Calculated properties

Q: What does ωB97M-V/SMD//B3LYP-D4 give for Si–N bond cleavage by aqueous H₂PO₄⁻ in the silicon nitride cluster model Si(NH₂)(OH)₂-NHSiH₃ (1 M etchant, 3 more waters treated explicitly, associative channel) (remark: this method missed its lab check; probably overstates the barrier, as another protonated group would leave first; ωB97M-V's Si-N barriers are far below those from measured etch rates)?
A: The gas-phase electronic part of the Gibbs energy barrier at 25 °C is 60.2 kJ/mol, the continuum solvation part of the Gibbs energy barrier at 25 °C is -18.3 kJ/mol, the zero-point part of the Gibbs energy barrier at 25 °C is -3.3 kJ/mol, the thermal enthalpy part of the Gibbs energy barrier at 25 °C is -1.5 kJ/mol and the entropic (-TΔS) part of the Gibbs energy barrier at 25 °C is 1.9 kJ/mol.

Task: estimate the ωB97M-V/SMD//B3LYP-D4 result for the aqueous cleavage of the Ge-H bond of GeH(SiH3)2-H (a cluster model of SiGe) by acid hydrolysis with H3O⁺ (3 further explicit waters, etchant at 1 mol/L, direct path with no adduct) (remark: this method missed its lab check; ωB97M-V's barriers for Ge and SiGe are far above those from measured etch rates).
Answer: gas-phase electronic part of the Gibbs energy barrier at 25 °C 65.2 kJ/mol, continuum solvation part of the Gibbs energy barrier at 25 °C 27.5 kJ/mol, zero-point part of the Gibbs energy barrier at 25 °C 2.5 kJ/mol, thermal enthalpy part of the Gibbs energy barrier at 25 °C -0.9 kJ/mol and entropic (-TΔS) part of the Gibbs energy barrier at 25 °C 53.9 kJ/mol

Q: What does ωB97M-V/SMD//B3LYP-D4 give for H₃PO₄-assisted water attack on the H-rich nitride or polysilazane model cluster SiH(NH₂)₂-NHSiH₃ in the aqueous phase with rupture of the Si–N bond (1 M etchant, 3 more waters treated explicitly, associative channel) (remark: this method missed its lab check; probably overstates the barrier, as another protonated group would leave first; another of the molecules may react from a side branch more easily; ωB97M-V's Si-N barriers are far below those from measured etch rates)?
A: The gas-phase electronic part of the Gibbs energy barrier at 25 °C is 205.0 kJ/mol, the zero-point part of the Gibbs energy barrier at 25 °C is 6.9 kJ/mol, the thermal enthalpy part of the Gibbs energy barrier at 25 °C is -6.3 kJ/mol and the entropic (-TΔS) part of the Gibbs energy barrier at 25 °C is 12.8 kJ/mol.

Task: estimate the ωB97M-V/SMD//B3LYP-D4 result for the cleavage of the Sn–O bond by aqueous HF₂⁻ in the SnF₃-OSn(OH)₃ cluster model of SnO₂ (3 added explicit waters, c(etchant) = 1 mol/L, via initial addition of the new group to the metal) (remark: this method missed its lab check; the metal has fewer neighbors than in many solids, so may react far more easily than its film; the metal may hold too few waters; ωB97M-V's barriers on metals are below measured ones; forms with a further bridge, which can be much lower, were left out).
Answer: gas-phase electronic part of the Gibbs energy barrier at 25 °C 162.8 kJ/mol, continuum solvation part of the Gibbs energy barrier at 25 °C -78.5 kJ/mol, zero-point part of the Gibbs energy barrier at 25 °C -2.5 kJ/mol, thermal enthalpy part of the Gibbs energy barrier at 25 °C -1.4 kJ/mol and entropic (-TΔS) part of the Gibbs energy barrier at 25 °C 1.2 kJ/mol

Task: estimate the ωB97M-V/SMD//B3LYP-D4 result for HF₂⁻-induced Si-H bond rupture in the SiH₂(CH₃)-H cluster of hydrogen-rich SiC or SiCO in water (1 M etchant, 3 more waters treated explicitly, associative channel) (remark: this method missed its lab check).
Answer: gas-phase electronic part of the Gibbs energy barrier at 25 °C 22.4 kJ/mol, continuum solvation part of the Gibbs energy barrier at 25 °C 7.9 kJ/mol, zero-point part of the Gibbs energy barrier at 25 °C 6.8 kJ/mol, thermal enthalpy part of the Gibbs energy barrier at 25 °C 1.2 kJ/mol and entropic (-TΔS) part of the Gibbs energy barrier at 25 °C 41.7 kJ/mol

Task: estimate the ωB97M-V/SMD//B3LYP-D4 result for the aqueous oxidation of the Si-Si bond of SiF3-SiF3 (a cluster model of silicon) by peracetic acid (stepwise oxidative pathway, 1 M etchant, 3 added explicit waters) (remark: this method missed its lab check).
Answer: gas-phase electronic part of the Gibbs energy barrier at 25 °C 10.0 kJ/mol, continuum solvation part of the Gibbs energy barrier at 25 °C 13.4 kJ/mol, zero-point part of the Gibbs energy barrier at 25 °C -4.4 kJ/mol, thermal enthalpy part of the Gibbs energy barrier at 25 °C 1.5 kJ/mol and entropic (-TΔS) part of the Gibbs energy barrier at 25 °C -2.9 kJ/mol

Q: What does ωB97M-V/SMD//B3LYP-D4 give for the aqueous oxidation of the Si-Si bond of SiF-Si at a corner of a ten-atom cage cut from silicon and capped with H, as on a (111) face (a cluster model of silicon) by H2SO5 (3 further explicit waters, etchant at 1 mol/L, its parts already together, one-step oxidation) (remark: this method missed its lab check)?
A: The gas-phase electronic part of the Gibbs energy barrier at 25 °C is 177.7 kJ/mol, the continuum solvation part of the Gibbs energy barrier at 25 °C is -121.8 kJ/mol, the zero-point part of the Gibbs energy barrier at 25 °C is -0.7 kJ/mol, the thermal enthalpy part of the Gibbs energy barrier at 25 °C is 0.4 kJ/mol and the entropic (-TΔS) part of the Gibbs energy barrier at 25 °C is 57.4 kJ/mol.

Task: estimate the ωB97M-V/SMD//B3LYP-D4 result for the Cd(OH)(H₂O)₂-SeH + H₂O₂ reaction in water (Cd–Se bond oxidation, cluster model of CdSe) (stepwise oxidative pathway, 1 M etchant, 3 added explicit waters) (remark: this method missed its lab check; probably too high, as this functional overestimates saddles with a long O-O bond; the metal has fewer neighbors than in many solids, so may react far more easily than its film; the metal may hold too few waters; ωB97M-V's barriers on metals are below measured ones).
Answer: gas-phase electronic part of the Gibbs energy barrier at 25 °C 165.9 kJ/mol, continuum solvation part of the Gibbs energy barrier at 25 °C -41.5 kJ/mol, zero-point part of the Gibbs energy barrier at 25 °C -9.2 kJ/mol, thermal enthalpy part of the Gibbs energy barrier at 25 °C 1.1 kJ/mol and entropic (-TΔS) part of the Gibbs energy barrier at 25 °C -0.9 kJ/mol

Task: estimate the ωB97M-V/SMD//B3LYP-D4 result for hydrolytic cleavage of the Si-O linkage of Si(CH₂SiH₃)(OH)₂-OSiH₃ by water, assisted by H₃PO₄(aq) (cluster model, low-k film or silane monolayer) (1 M etchant, 3 more waters treated explicitly, associative channel) (remark: this method missed its lab check).
Answer: gas-phase electronic part of the Gibbs energy barrier at 25 °C 8.5 kJ/mol, continuum solvation part of the Gibbs energy barrier at 25 °C 13.2 kJ/mol, zero-point part of the Gibbs energy barrier at 25 °C 12.5 kJ/mol, thermal enthalpy part of the Gibbs energy barrier at 25 °C -2.6 kJ/mol and entropic (-TΔS) part of the Gibbs energy barrier at 25 °C 63.5 kJ/mol

Task: estimate the ωB97M-V/SMD//B3LYP-D4 result for the aqueous cleavage of the Si-Ge bond of SiH(GeH3)2-GeH3 (a cluster model of SiGe) by HF with H3O⁺ (3 further explicit waters, etchant at 1 mol/L, its parts already together, direct path with no adduct) (remark: this method missed its lab check; a lower path may exist; ωB97M-V's barriers for Ge and SiGe are far above those from measured etch rates).
Answer: gas-phase electronic part of the Gibbs energy barrier at 25 °C 167.1 kJ/mol, continuum solvation part of the Gibbs energy barrier at 25 °C -97.1 kJ/mol, zero-point part of the Gibbs energy barrier at 25 °C 7.8 kJ/mol, thermal enthalpy part of the Gibbs energy barrier at 25 °C 0.9 kJ/mol and entropic (-TΔS) part of the Gibbs energy barrier at 25 °C 54.6 kJ/mol

Q: What does ωB97M-V/SMD//B3LYP-D4 give for the aqueous oxidation of the Si-As bond of SiH2(OH)-AsH2 (a cluster model of arsenic-doped silicon) by H2O2 with HF (+3 explicit H2O, [preassociated etchant] = 1 M, stepwise oxidation) (remark: this method missed its lab check)?
A: The gas-phase electronic part of the Gibbs energy barrier at 25 °C is 44.2 kJ/mol, the continuum solvation part of the Gibbs energy barrier at 25 °C is 2.5 kJ/mol, the zero-point part of the Gibbs energy barrier at 25 °C is -6.1 kJ/mol, the thermal enthalpy part of the Gibbs energy barrier at 25 °C is 1.4 kJ/mol and the entropic (-TΔS) part of the Gibbs energy barrier at 25 °C is 44.0 kJ/mol.

Task: estimate the ωB97M-V/SMD//B3LYP-D4 result for Hf–N bond scission by H₃PO₄(aq) in the HfF₃-NHHf(OH)₃ cluster model of an oxidized Hf nitride surface (3 added explicit waters, c(etchant) = 1 mol/L, via initial addition of the new group to the metal) (remark: this method missed its lab check; the metal has fewer neighbors than in many solids, so may react far more easily than its film; the metal may hold too few waters; ωB97M-V's barriers on metals are below measured ones; forms with a further bridge, which can be much lower, were left out).
Answer: gas-phase electronic part of the Gibbs energy barrier at 25 °C -95.2 kJ/mol, continuum solvation part of the Gibbs energy barrier at 25 °C 173.1 kJ/mol, zero-point part of the Gibbs energy barrier at 25 °C -9.8 kJ/mol, thermal enthalpy part of the Gibbs energy barrier at 25 °C 0.0 kJ/mol and entropic (-TΔS) part of the Gibbs energy barrier at 25 °C -0.7 kJ/mol

Task: estimate the ωB97M-V/SMD//B3LYP-D4 result for the aqueous cleavage of the B-O bond of BF2-OSi(OH)3 (a cluster model of borosilicate glass) by H2F3⁻ (3 further explicit waters, etchant at 1 mol/L, associative path) (remark: this method missed its lab check).
Answer: gas-phase electronic part of the Gibbs energy barrier at 25 °C 89.2 kJ/mol, continuum solvation part of the Gibbs energy barrier at 25 °C 11.7 kJ/mol, zero-point part of the Gibbs energy barrier at 25 °C -5.1 kJ/mol, thermal enthalpy part of the Gibbs energy barrier at 25 °C 0.5 kJ/mol and entropic (-TΔS) part of the Gibbs energy barrier at 25 °C -5.1 kJ/mol

Task: estimate the ωB97M-V/SMD//B3LYP-D4 result for the Zn(OH)(H₂O)₂-TeH + H₂O₂ reaction in water (Zn–Te bond oxidation, cluster model of ZnTe) (stepwise oxidative pathway, 1 M etchant, 3 added explicit waters) (remark: this method missed its lab check; probably too high, as this functional overestimates saddles with a long O-O bond; the metal has fewer neighbors than in many solids, so may react far more easily than its film; the metal may hold too few waters; ωB97M-V's barriers on metals are below measured ones).
Answer: gas-phase electronic part of the Gibbs energy barrier at 25 °C 102.8 kJ/mol, continuum solvation part of the Gibbs energy barrier at 25 °C 0.5 kJ/mol, zero-point part of the Gibbs energy barrier at 25 °C -9.1 kJ/mol, thermal enthalpy part of the Gibbs energy barrier at 25 °C -0.3 kJ/mol and entropic (-TΔS) part of the Gibbs energy barrier at 25 °C 3.5 kJ/mol

Q: What does ωB97M-V/SMD//B3LYP-D4 give for the cleavage of the Ge–Si bond by aqueous NH₂O⁻ in the GeH(SiH₃)(OH)-SiH₃ cluster model of SiGe (extra explicit H2O: 3, etchant: 1 mol/L, pathway: direct, no adduct) (remark: this method missed its lab check; ωB97M-V's barriers for Ge and SiGe are far above those from measured etch rates)?
A: The gas-phase electronic part of the Gibbs energy barrier at 25 °C is -19.6 kJ/mol, the continuum solvation part of the Gibbs energy barrier at 25 °C is 55.9 kJ/mol, the zero-point part of the Gibbs energy barrier at 25 °C is -5.5 kJ/mol, the thermal enthalpy part of the Gibbs energy barrier at 25 °C is 1.5 kJ/mol and the entropic (-TΔS) part of the Gibbs energy barrier at 25 °C is 49.7 kJ/mol.

Task: estimate the ωB97M-V/SMD//B3LYP-D4 result for the aqueous oxidation of the Si-Ge bond of Si(GeH3)2(OH)-GeH3 (a cluster model of SiGe) by H2O2 with HF (3 further explicit waters, etchant at 1 mol/L, its parts already together, multistep oxidation) (remark: this method missed its lab check; a structure keeps a stray imaginary mode; ωB97M-V's barriers for Ge and SiGe are far above those from measured etch rates).
Answer: gas-phase electronic part of the Gibbs energy barrier at 25 °C 34.5 kJ/mol, continuum solvation part of the Gibbs energy barrier at 25 °C 12.0 kJ/mol, zero-point part of the Gibbs energy barrier at 25 °C -5.3 kJ/mol, thermal enthalpy part of the Gibbs energy barrier at 25 °C 2.0 kJ/mol and entropic (-TΔS) part of the Gibbs energy barrier at 25 °C 49.9 kJ/mol